DFT results

HSE06 gives In₃SnBi (P2₁/m) a calculated band gap of 0.00 eV. HSEsol gives Cd6S2SeTe3 (P3m1) (-2.4% biaxial strain in the (10-10) plane) a calculated band gap of 0.69 eV. rev-vdW-DF2 predicts that AlGeTe3 (P-31m) has a calculated band gap of 0.86 eV. rSCAN predicts that Co3Ge2Te2 (R-3m) has a calculated band gap of 0.00 eV. MS-PBEl predicts that NiTa₂F₁₂ (P1̄) has a calculated band gap of 3.38 eV. r2SCAN predicts that In2ZrSnF10 (C2/m) has a calculated band gap of 2.82 eV. DD-r2SCANH gives C₁₀H₄N₂S₂ (P1̄) ((010)-plane biaxial strain: -1%) a calculated band gap of 3.65 eV. HSE06 gives Hg₂Ga₃AlIn₂ (Immm) a calculated band gap of 0.00 eV. PBEsol gives BaZrF₆ (Fm3̄m) ((110)-plane biaxial strain: -0.75%) a calculated band gap of 7.09 eV. r2SCAN gives CoGaAl (P4₂/mmc) ([001] axis strained uniaxially by +2%) a calculated band gap of 0.00 eV. HSE06+D3(BJ) predicts that TiSnSSe₃ (Cm) ((100)-plane biaxial strain: -1%) has a calculated band gap of 0.00 eV. r2SCAN gives LaAg₂SbO₂Se₂ (P4mm) a calculated band gap of 0.27 eV. GFN1-xTB (tight binding) predicts that PbGe₉ (I4̄m2) ((100)-plane biaxial strain: +1%) has a calculated band gap of 0.00 eV. DSH predicts that Li2TeCl6 (P-31m) (+4.5% uniaxial strain along [1-100], other dimensions held) has a calculated band gap of 4.52 eV. HSE06 gives TiSnPt₂S₈ (P2/m) a calculated band gap of 0.15 eV. HSE06 predicts that YIn₂AlN₄ (I4/mmm) (same cell size and shape as ScIn₂AlN₄) has a calculated band gap of 1.89 eV.